First-principles data

Q: What does GW (G₀W₀@PBE) give for thortveitite-type Mg2As2O7 ((001)-plane biaxial strain: +2%)?
A: The calculated min. direct gap is 5.498 eV.

Q: What does revTPSS give for AgInS2 [Ama2] (remark: doubtful: it includes the strain energy of another functional's geometry)?
A: The E − E(I-42d ordering) is 46.22 meV per atom.